Computed values

silicon (100)-(2×1) with a single hydrogen on each dimer atom, etch step (*Si)2(*SiH)SiH + NH3(g) → (*Si)(*SiH)SiH(NH2) + *SiH (NH3 breaking the Si-Si back bond), in-plane supercell area: 1.18 nm2 by transition-state theory on ωB97M-V//r2SCAN+rVV10 with a CCSD(T) cluster correction (remark: r2SCAN+rVV10 missed its lab check on barriers; a higher saddle may lie on the way) -> log10 of the rate of crossing the barrier in s⁻¹ (from the gas at 1 Torr, per free site, 25 °C) -20.7, log10 of the rate of crossing the barrier in s⁻¹ (from the gas at 1 Torr, per free site, 250 °C) -10.9, log10 of the rate of crossing the barrier in s⁻¹ (from the gas at 1 Torr, per free site, 600 °C) -5.4, log10 of the rate constant of crossing the barrier in s⁻¹ (from the adsorbed state, 25 °C) -15.3, log10 of the rate constant of crossing the barrier in s⁻¹ (from the adsorbed state, 250 °C) -3.9
α-quartz SiO2(0001) with 9.7 F per nm², etch step (*O)2SiF2 + HF(g) → (*O)SiF3 + *OH (HF breaking the Si-O back bond), 1.44 nm² cell by transition-state theory on rev-vdW-DF2//r2SCAN+rVV10 (remark: r2SCAN+rVV10 missed its lab check on barriers) -> log10 of the rate of crossing the barrier in s⁻¹ (from the gas at 1 Torr, per free site, 25 °C) -11.4, log10 of the rate of crossing the barrier in s⁻¹ (from the gas at 1 Torr, per free site, 250 °C) -5.4, log10 of the rate of crossing the barrier in s⁻¹ (from the gas at 1 Torr, per free site, 600 °C) -2.2, log10 of the rate constant of crossing the barrier in s⁻¹ (from the adsorbed state, 25 °C) -5.3, log10 of the rate constant of crossing the barrier in s⁻¹ (from the adsorbed state, 250 °C) 2.0